We ran ωB97X-D3(BJ) on the gas-phase abstraction step [Ni(dmap)2] + CH$_{3}$ → [Ni(CH$_{3}$N(CH$_{2}$)CH$_{2}$CH(CH$_{3}$)O)(dmap)] + CH$_{4}$ (dmap: 1-dimethylamino-2-propoxide) and found that its C-H distance (reacting bond in the first reactant) is 1.10 Å, its C-H Mayer bond order (reacting bond in the first reactant) is 0.96, its Hirshfeld charge on the Ni in the first reactant is 0.17 e and its Hirshfeld charge on the C at the reaction site in the first reactant is -0.05 e. When the gas-phase reaction of the rhodium amidinate complex Rh(Me-amd)(CO)$_{2}$ with atomic fluorine to form Rh(CH$_{3}$NC(CH$_{3}$)NCH$_{2}$)(CO)$_{2}$ and HF (Me-amd: N,N'-dimethylacetamidinate) is calculated with ωB97X-D3(BJ), the C-H distance (reacting bond in the first reactant) is 1.10 Å, the C-H Mayer bond order (reacting bond in the first reactant) is 0.96, the Hirshfeld charge on the Rh in the first reactant is 0.22 e and the Hirshfeld charge on the C at the reaction site in the first reactant is -0.07 e. We ran ωB97X-D3(BJ) on the reactant complex of the gas-phase abstraction Ta(CH3)3Cl2 + H → Ta(CH2)(CH3)2Cl2 + H2 (doublet) and found that its C-H distance (bond that the reaction breaks) is 1.10 Å, its C-H Mayer bond order (bond that the reaction breaks) is 0.93, its H-H distance (bond that the reaction forms) is 3.25 Å and its H-H Mayer bond order (bond that the reaction forms) is 0.00. We ran ωB97X-D3(BJ) on the reactant complex of the gas-phase abstraction Cu(dmap)2 + CH3 → Cu(CH3N(CH3)CH2C(CH3)O)(dmap) + CH4 (singlet; dmap: 1-dimethylamino-2-propoxide) and found that its C-H distance (bond that the reaction breaks) is 1.11 Å, its C-H Mayer bond order (bond that the reaction breaks) is 0.89, its C-H distance (bond that the reaction forms) is 2.93 Å and its C-H Mayer bond order (bond that the reaction forms) is 0.00. When the transition state of the gas-phase abstraction Ta(N(CH3)2)5 + H → Ta(CH3NCH2)(N(CH3)2)4 + H2 (doublet path) is calculated with ωB97X-D3(BJ), the C-H distance (breaking bond) is 1.25 Å, the C-H Mayer bond order (breaking bond) is 0.64, the H-H distance (forming bond) is 1.10 Å and the H-H Mayer bond order (forming bond) is 0.32. When the transition state of the gas-phase oxidative addition Rh(hfac)(CO) + CH4 → RhH(hfac)(CH3)(CO) (singlet path, step 2 of 2; hfac: hexafluoroacetylacetonate) is calculated with ωB97X-D3(BJ), the C-H distance (bond that the reaction breaks) is 1.66 Å, the C-H Mayer bond order (bond that the reaction breaks) is 0.22, the Rh-C distance (bond that the reaction forms) is 2.08 Å, the Rh-C Mayer bond order (bond that the reaction forms) is 0.88, the Rh-H distance (bond that the reaction forms) is 1.52 Å and the Rh-H Mayer bond order (bond that the reaction forms) is 0.79. We ran ωB97X-D3(BJ) on the gas-phase abstraction TS connecting the reactants Pt(CH$_{3}$)$_{2}$(CO)$_{2}$ + CH$_{3}$ to the products Pt(CH$_{2}$)(CH$_{3}$)(CO)$_{2}$ + CH$_{4}$ (doublet-state reaction) and found that its C-H distance (breaking bond) is 1.30 Å, its C-H Mayer bond order (breaking bond) is 0.57, its C-H distance (forming bond) is 1.40 Å and its C-H Mayer bond order (forming bond) is 0.48. When the gas-phase abstraction Cu(CH3NC(CH3)NCH3) + H → Cu(CH$_{3}$NC(CH$_{2}$)NCH$_{3}$) + H$_{2}$ (Me-amd: N,N'-dimethylacetamidinate) is calculated with ωB97X-D3(BJ), the C-H distance (reacting bond in the first reactant) is 1.10 Å, the C-H Mayer bond order (reacting bond in the first reactant) is 0.94, the Hirshfeld charge on the Cu in the first reactant is 0.38 e and the Hirshfeld charge on the C at the reaction site in the first reactant is -0.11 e.